First-principles data

* SrZnCl4 in I41/a: r2SCAN+rVV10 density ρ 3.28 g cm⁻³, formation energy ΔE_cp relative to the most competing phases -9 meV per atom, atomisation energy per atom 3.67 eV per atom
* 2H-PbI2 in P-3m1: rev-vdW-DF2 density ρ 6.01 g cm⁻³, formation energy ΔE_cp relative to the most competing phases -634 meV per atom [experimental value: density 6.2 g/cm³ (300 K)]
* Pd3P2S8 in P-3m1: optB86b-vdW density ρ 3.56 g cm⁻³, formation energy ΔE_cp relative to the most competing phases -27 meV per atom
* SrLaAlO4 in I4mm: r2SCAN meta-GGA density ρ 5.94 g cm⁻³, formation energy ΔE_cp relative to the most competing phases -10 meV per atom, atomisation energy per atom 6.40 eV per atom [experimental value: SrLaAlO4 (tetragonal, I4/mmm): density 5.93 g/cm³]
* Li2CdTiO4 in I-42m: r2SCAN meta-GGA density ρ 4.16 g cm⁻³, formation energy ΔE_cp relative to the most competing phases 54 meV per atom
* TlCdAsTe3 in R3m: r2SCAN meta-GGA density ρ 6.56 g cm⁻³, formation energy ΔE_cp relative to the most competing phases 57 meV per atom, atomisation energy per atom 2.37 eV per atom
* Mg2TiB6 in P6/mmm: r2SCAN meta-GGA density ρ 3.23 g cm⁻³, formation energy ΔE_cp relative to the most competing phases 18 meV per atom, atomisation energy per atom 5.50 eV per atom, density of states at the Fermi level 0.21 per eV per atom
* Os2AlSi in Pmma: r2SCAN meta-GGA density ρ 13.90 g cm⁻³, atomisation energy per atom 6.58 eV per atom, density of states at the Fermi level 0.45 per eV per atom